DFT results

r2SCAN run on tetragonal UNi2B2C [I4/mmm] finished: ΔE_f = -0.46 eV per atom
MACE-MPA-0 (machine-learned potential) run on orthorhombic LaFe2Si2N [Cmmm] (remark: not the ground state; doubtful) finished: ΔE_f = -0.53 eV per atom
HSE06 run on Co2RhAl4 [R-3m] finished: ΔE_f = -0.54 eV per atom
r2SCAN run on trigonal CaMnZnF6 [P312] finished: ΔE_f = -3.23 eV per atom
SOGGA11 run on Sr2RuPdZn [Imm2] finished: ΔE_f = -0.10 eV per atom
r2SCAN-L run on rhombohedral MnIn2AlO6 [R3] (remark: doubtful: it includes the strain energy of another functional's geometry) finished: ΔE_f = -2.11 eV per atom
MACE-MPA-0 (machine-learned potential) run on tetragonal Mg4CuO5 [I4/m] finished: ΔE_f = -2.36 eV per atom
WC run on Y4RuNi3 [I4/mmm], I4/mmm order with 50% unlike pairs (remark: doubtful: it includes the strain energy of another functional's geometry) finished: ΔE_f = -0.35 eV per atom
SevenNet-l3i5 (machine-learned potential) run on tetragonal Y2OsPt3Si4 [P-4m2] finished: ΔE_f = -1.02 eV per atom
PBEsol run on rhombohedral LiTi2C [R-3m] finished: ΔE_f = -0.38 eV per atom
r2SCAN run on monoclinic Fe2Mn [C2/m] (remark: doubtful: it includes the strain energy of another functional's geometry) finished: ΔE_f = 0.31 eV per atom
BEEF-vdW run on triclinic NaHg2GaS4 [P1] (remark: doubtful: it includes the strain energy of another functional's geometry) finished: ΔE_f = -0.50 eV per atom
r2SCAN+D3(BJ) run on trigonal ZrPt2S3Se3 [P3m1] finished: ΔE_f = -0.84 eV per atom
GAM run on Cs2Li2ZrSe4 [C222] finished: ΔE_f = -1.09 eV per atom
HSE06 run on trigonal NaLi2AcP2 [P-3m1] finished: ΔE_f = -1.02 eV per atom
HSE06 run on trigonal Ru4CuNi [P3m1] finished: ΔE_f = 0.21 eV per atom
PET-OMat-S (machine-learned potential) run on FeSi [Pm-3m] finished: ΔE_f = -0.49 eV per atom; vs expt.: FeSi (P213): formation enthalpy -19.2 kcal/mol (298 K, listed as formation energy)
AM05 run on Sr2LiAuIn4 [Amm2] (remark: doubtful: it includes the strain energy of another functional's geometry) finished: ΔE_f = -0.47 eV per atom
HSE06 run on hexagonal YCsO2 [P63/mmc] finished: ΔE_f = -2.55 eV per atom
rSCAN run on orthorhombic WMoPt2 [Cmmm] finished: ΔE_f = -0.22 eV per atom
MS2 run on rhombohedral Hg6S5Te [R3] (remark: doubtful: it includes the strain energy of another functional's geometry) finished: ΔE_f = -0.16 eV per atom
PBEsol run on monoclinic Hg4Mg2SeTe5 [Cm] finished: ΔE_f = -0.39 eV per atom
PET-OMat-S (machine-learned potential) run on tetragonal Au3Hg4 [I4/mmm] finished: ΔE_f = 0.11 eV per atom
PBEsol run on orthorhombic Hg2Cd3Se4Te [Imm2] (remark: doubtful: it includes the strain energy of another functional's geometry) finished: ΔE_f = -0.40 eV per atom